Calculated properties

According to WC, Na$_2$SO$_4$-V (+4.5% biaxial strain in the (001) plane, other dimensions held) (remark: doubtful) has a hole mass (harmonic mean over directions) of 7.418 m_e.

At the r²SCAN+D3(BJ) level, MgZnCl$_4$ [P$\bar{4}$m2] (+2% uniaxial strain along [110], other dimensions held) (remark: doubtful) shows a hole mass (harmonic mean over directions) of 1.951 m_e.

At the DFT-r2SCAN level, SnWO5 [Pm] (+3.6% uniaxial strain along [001], other dimensions held) shows a hole mass (harmonic mean over directions) of 2.132 m_e.

At the DFT (LDA) level, Na2Zn2O3 [P43212] shows a hole mass (harmonic mean over directions) of 0.827 m_e.

At the DFT-PBE level, cubic LaAlO3 [Pm-3m] (-1.5% uniaxial strain along [110]) (remark: doubtful) shows a hole mass (harmonic mean over directions) of 0.919 m_e.

According to vdW-DF-C09, Ge2SbScTe5 [P3m1] has a hole mass (harmonic mean over directions) of 0.086 m_e.

According to GLLB-SC, rock-salt CaS [Fm-3m] has a hole mass (harmonic mean over directions) of 0.615 m_e.

At the mBJ level, Li4SrSe2I2 [P4/mmm] shows a hole mass (harmonic mean over directions) of 0.940 m_e.